Calculated properties

- freestanding HfO2 membrane with (001) faces and 6 cation layers, derived from the polar oIII polymorph (Pca2_1), polar c axis, 1×2 cell, 2 OH⁻ on the P+ face and 2 H⁺ on the P− face, 1 Mg_Hf + 1 V_O per 52 Å² cell, Mg in the outermost cation layer of the P− face: r2SCAN on r2SCAN+rVV10 geometries (remark: not checked against measurements) solution energy (taking up rock-salt MgO and giving off monoclinic HfO2) -0.196 eV per Mg
- free-standing α-Al2O3 in the corundum structure (R-3c, (10-10) slab, thickness = 8 cation layers), indexed on a 4.8 × 4.8 × 13.0 Å cell, 2×1 cell, bare, doped with 2 Mg for Al and 1 O vacancy per 123 Å² cell, dopants in the second cation layer: PBEsol on r2SCAN+rVV10 geometries (remark: not checked against measurements; includes a move of the O vacancy to the surface) solution energy (taking up rock-salt MgO and giving off corundum) 0.281 eV per Mg, E_vac offset change vs. undoped film (dopant-side face − far face) 0.10 eV